[HISS] Al6CuTi (No. 65): electronic DOS in a window of about ±0.4 eV centered on the Fermi energy = 0.229 states/eV per atom